Simulation summary

1. Mg3CrH7 [Cmcm]: r2SCAN ρ × λ (worst axis) 490 ×10⁻¹⁶ Ω m², transport spin polarisation -100 %
2. Cu₆Ga₆La [#71]: r2SCAN first-neighbor distance r(Cu–Ga) 2.53 Å, nearest-neighbour Cu–Cu distance 2.54 Å, nearest-neighbour Ga–Ga distance 2.59 Å, first-neighbor distance r(La–Ga) 3.01 Å